formula  symmetry  case  functional  remark  result
a-Al₂O₃ (7.2 OH/nm²)  -  reaction [C2H3O2]* + AlMe3 → Me* + [C2H3O2]AlMe2* (AlMe3 = trimethylaluminium) at a full inhibitor layer of acetic acid (bound by AcOH + OH* → C2H3O2* + H2O; 5.4 per nm²), less one molecule per cell,, 1.11 nm² supercell  optB88-vdW//r2SCAN+rVV10  not checked against measurements; a chelated product may be lower; one patch of a glass that a learned potential made; other bonds change too; the reference layer relaxed to a lower form; the slab has a lower form  reaction energy (from the separated reactants to the adsorbed products) -0.54 eV
vacuum-separated HfO₂ (010) slab containing 6 cation planes and constructed from the non-centrosymmetric orthorhombic structure (space group Pca2_1)  -  P ∥ c, 4 H₂O(ads) per face, 26 Å² cell  PBEsol on r2SCAN+rVV10 geometries  not checked against measurements  energy relative to the bulk monoclinic (P21/c) phase and free H2O at 0 K -242.8 meV per cation; energy of the crystal that it was cut from relative to the bulk monoclinic (P21/c) phase 60.0 meV per cation
hydrogen interstitial (H_i) in amorphous Ga₂O₃  -  180-atom supercell, sample 7  DD-PBE0  a learned potential made the glass; the activation energy is too high, to judge by measurements  long-range migration barrier from the deepest site (charge +1) 1.38 eV
t-ZrO₂  -  Y_Zr  DFT-r2SCAN  -  Bader charge of the Y atom (defect charge -1) 2.25 e
(0001) face of AlN with three quarters of its outermost aluminum atoms bound to NH₂ and the remainder to NH₃  -  surface N atom (bonded to H, N and Al; accepting 2 H bonds from N, donating an H bond to N; level with the adsorbate-free surface's top heavy atom) beside reacted XeF2 (split into Xe (with no bond to the surface), F (with no bond to the surface) and F (on Al)), areal coverage of 1.00 per square nanometer  r2SCAN ΔSCF on r2SCAN+rVV10 geometries  its lab check passed, but had no case like this; the slab has an unscreened polarization field; other products may be lower  final-state (screening) part of the N 1s shift (relative to the substrate's own line) 0.82 eV
P42/nmc tetragonal HfO₂, Fe on 18.8% of cation sites, compensating O vacancies on 4.69% of O sites  -  unstressed, disorder represented by a single Hf₂₆Fe₆O₆₁ quasirandom cell  DFT-r2SCAN  not checked against measurements; the tetragonal cell is distorted, and is tetragonal only on average  theoretical band gap (counting any defect levels) 1.6 eV
reconstructed hydroxylated (0001) surface of hexagonal La₂O₃ with 5.0 of its OH groups per nm² replaced by chlorine  -  1.20 nm² surface cell  HSE06//r2SCAN+rVV10  a rebuilt layer, which a real surface needn't reach  highest occupied level of the slab's upper half (relative to vacuum) -7.30 eV; lowest unoccupied level of the slab's upper half (relative to vacuum) -2.22 eV
the reaction SiBr2(CH3)2* → SiBr(CH3)2* + Br* on W(110)  -  -  harmonic transition-state theory on RPBE//rev-vdW-DF2  the barrier may be too low, as DFT didn't follow the whole path; the reactant is unbound in this method, so this means little  log10 of the forward rate constant in s⁻¹ (200 °C) 7.9; log10 of the forward rate constant in s⁻¹ (300 °C) 8.7; log10 of the forward rate constant in s⁻¹ (400 °C) 9.3
aqueous conversion of [In(C3H6NO3)(H2O)4]²⁺ (octahedral, singlet, ligand bound by 1 amine N and 1 carboxyl O, protonated at alcohol O) to [In(C3H6NO3)(H2O)5]²⁺ (capped octahedral, singlet, ligand bound by 1 amine N and 1 carboxyl O, protonated at alcohol O)  -  balanced by liquid water; ligand, in any protonation state: L-serinate  r2SCAN-D4/SMD//B3LYP-D4 with no outer waters  not checked against measurements  standard Gibbs energy change at 25 °C 21.3 kJ/mol
bond scission of adsorbed AlH₂Cl that gives AlHCl* and H* on copper (111)  -  -  r2SCAN+rVV10//rev-vdW-DF2  the same calculation in rev-vdW-DF2 missed its lab check  activation barrier from the adsorbed reactant 0.03 eV; energy of the transition state relative to the gas-phase reactant -2.08 eV
a-In-Ga-O (In:Ga = 1:2) containing an H_i defect  -  arithmetic mean over O sites with 3-fold coordination by In  DFT-r2SCAN  a learned potential made the glass; not checked against measurements  energy relative to the average O site (charge +1) -0.23 eV
BF₃ on H-terminated Si₀.₅Ge₀.₅(100)-(2×1), with one H per dimer atom  -  molecular adsorption, coverage 0.82 nm⁻²  r2SCAN+rVV10  one random arrangement of the alloy  net Bader charge on the adsorbate -0.05 e; vacuum level shift on adsorption 0.06 eV
amorphous mixed oxide of indium, gallium and zinc in the atomic proportions 5:1:3  -  O atom (bonded to 1 In, 1 Ga and 1 Zn; to 1 In, 1 Ga and 2 Zn without the defect; 2.49 Å from the defect) at interstitial H (charge +1; as a hydroxyl; nearest metals Ga at 2.4 Å, Zn at 2.5 Å, Zn at 2.6 Å, Zn at 3.1 Å and Ga at 3.2 Å)  LAK on r2SCAN geometries  such values missed their lab check; a learned potential made the glass; includes a lasting rearrangement of the glass  quadrupole coupling C_Q of ¹⁷O -4.71 MHz
isolated neutral Ge–Zr diatomic system  -  lowest-energy state found, separate α and β spatial orbitals  scalar-relativistic r2SCAN  -  expectation value of S² (2.2 Å apart) 0.76
O vacancy with added N near the amorphous Al₂O₃/amorphous InGaZn₄O₇ interface  -  z = 0.2 Å into amorphous Al₂O₃, with z = 0 at interface 1  DFT-HSE06  one site in one model; a nearby site is lower; a lower state of another sort isn't counted; a lower structure may be missing; not checked against measurements  binding energy (positive if bound) relative to a free N atom (Fermi level at the CBM of amorphous InGaZn4O7) 5.89 eV
Pca21-phase HfO₂ with Zr on 50% of cation sites, the Zr dopants taking adjacent cation planes normal to the polar phase's c axis in succession  -  supercell of Hf₁₆Zr₁₆O₆₄, σij = 0 for all components  DFT-HSE06  -  lattice constant a 5.256 Å; lattice constant b 5.046 Å; lattice constant c 5.072 Å
transition state for the gas-phase silylation reaction TaBr₅ + SiH₄ → Ta(SiH₃)Br₄ + HBr  -  singlet reaction channel  ωB97X-D3(BJ)  -  magnitude of the imaginary frequency 417 cm-1; total Hirshfeld charge on the first reactant's atoms 0.04 e
gaseous InH(OMe)  -  name: hydrido(methoxo)indium  ωB97M-V//ωB97X-D3(BJ)  not checked against measurements  vertical ionization energy 7.95 eV; adiabatic ionization energy 6.97 eV; vertical electron affinity 1.37 eV; adiabatic electron affinity 1.85 eV; anion vertical detachment energy 2.17 eV
CH₃N on Al-terminated θ-CuAl₂(001)  -  -  rev-vdW-DF2  -  net Bader charge on the adsorbate -1.65 e; work function change on adsorption (one adsorbate per 1.46 nm²) -0.21 eV; highest harmonic wavenumber of the adsorbate 2963 cm-1
diamond cubic Si  Fd-3m  interstitial Tc, charge -1, spin 1, about Td symmetry, nucleus: Si with 4 Si at 2.31 to 2.36 Å, 4.77 Å from the atom with the most spin, mean of 4 alike  DD-PBE0 on HSE06 geometries  sensitive to the k-mesh; the isotropic part lacks core polarization  isotropic ²⁹Si hyperfine coupling a 5.49 MHz; axial ²⁹Si hyperfine coupling b (A∥ = a + 2b) 0.14 MHz
amorphous mixed oxide of indium, gallium and zinc in the atomic proportions 2:3:1  -  Ga atom (bonded to 4 O at 1.80 to 1.90 Å) (the lower in coupling of 2 such), defect-free quenched configuration #1  HSE06 on r2SCAN geometries  such values missed their lab check; a learned potential made the glass  quadrupole coupling C_Q of ⁷¹Ga -20.4 MHz
bixbyite In2O3  Ia-3  Se on O's site, charge +2  DFT-r2SCAN  -  Bader charge of O (one atom 1.8 Å from the defect's centre) -1.11 e; Bader charge of In (one atom 2.4 Å from the defect's centre) 1.75 e; Bader charge of In (mean over 2 atoms 2.7 Å from the defect's centre) 1.85 e; Bader charge of O (mean over 2 atoms 3.0 Å from the defect's centre) -1.27 e; Bader charge of O (one atom 3.1 Å from the defect's centre) -1.28 e; Bader charge of In (one atom 3.2 Å from the defect's centre) 1.87 e
amorphous InGaZnO4 of low density (5.24 g/cm³)  -  O atom (bonded to 1 In and 2 Ga; 2.57 Å from the defect) at an O vacancy holding two H (charge 0; as two H on metals; the missing O was bonded to 2 Ga and 1 Zn; nearest metals Ga at 1.7 Å, Ga at 1.9 Å, Zn at 3.4 Å, In at 3.9 Å and Ga at 4.1 Å)  HSE06 on r2SCAN geometries  such values missed their lab check; a learned potential made the glass  quadrupole coupling C_Q of ¹⁷O 6.33 MHz
perovskite-structured NdAlO₃  -  sp. gr. R-3c, zero-stress lattice held fixed, one domain at 0 K, pseudocubic a, b, c from shortest to longest  r2SCAN+rVV10 with PBEsol's Born charges and ε∞  functionals give different space groups  static permittivity along a 22.9; static permittivity along b 23.0; static permittivity along c 23.0
a free-standing (001) film of 6 cation layers cut from monoclinic (P21/c) HfO2  -  2×1 cell, bare, doped with 1 Si for Hf per 53 Å² cell, dopants in the second cation layer  r2SCAN+rVV10  not checked against measurements; the k-mesh can miss a band edge  ionisation energy (face near the dopants) 7.18 eV; ionisation energy (far face) 7.41 eV; electron affinity (face near the dopants) 2.99 eV; electron affinity (far face) 3.22 eV; theoretical band gap (counting any surface states) 4.2 eV
Zr adatom on a free-standing 1H-WS₂ monolayer containing a single top-layer S vacancy  -  adsorbed from above  r2SCAN+rVV10  this method missed its lab check  height above the sheet's mid-plane 2.07 Å
H₂_ads + Cl_ads -> HCl_ads + H_ads on NiAl(110) (mixed Al/Ni-terminated)  -  -  harmonic transition-state theory on rev-vdW-DF2  this method missed its lab check on barriers; DFT didn't follow the whole path  log10 of the forward rate constant in s⁻¹ (200 °C, per site at unit coverages) 2.3; log10 of the forward rate constant in s⁻¹ (300 °C, per site at unit coverages) 3.7; log10 of the forward rate constant in s⁻¹ (400 °C, per site at unit coverages) 4.6; log10 of the backward rate constant in s⁻¹ (300 °C, per site at unit coverages) 10.0
H at the Σ9 (114)[1-10] symmetric tilt grain boundary in fcc Ir  -  one solute atom per 1.25 nm²  DFT-PBEsol  only its sign in r2SCAN was checked against measurements; the parted cell's thin grains changed as it relaxed  Rice-Wang change in the work of separation per solute atom (negative if embrittling) (solute at its most stable site on either fracture surface) -0.88 eV
individual Ir atom on the (111) surface of Rh  -  -  RPBE  the same calculation in r2SCAN+rVV10 missed its lab check on barriers; functionals disagree on its spin  hopping diffusion barrier in the easiest direction 0.204 eV
gas-phase dissociative ionization e⁻ + SbH2(SMe) → SbH(SMe)⁺ + H + 2 e⁻  -  -  PBE0-D3(BJ)//ωB97X-D3(BJ)  not checked against measurements  thermochemical threshold energy at 0 K 9.99 eV
the gas-phase ion-pair formation e⁻ + CFBr → CF⁺ + Br⁻ + e⁻  -  -  PBE0-D3(BJ)//ωB97X-D3(BJ)  not checked against measurements  thermochemical threshold energy at 0 K 8.89 eV
Rh(C₂H₄)₂ on Si-terminated RhSi(011) in the MnP structure, indexed with b < a < c  -  -  rev-vdW-DF2  this method missed its lab check  formation energy (against Rh(s), CH4(g) and H2(g)) 2.74 eV